Calculated properties

| Crystal | Functional | Remark | Formation energy referenced to gas-phase CH₄ and H₂ [eV] |
|---|---|---|---|
| cyclo-CCH₂CH₂CHCHCH₂CH₂CH adsorbed on Ir(100) | r²SCAN+rVV10//rev-vdW-DF2 | the same calculation in rev-vdW-DF2 missed its lab check; some starts fell apart, so it may be short-lived | 6.27 |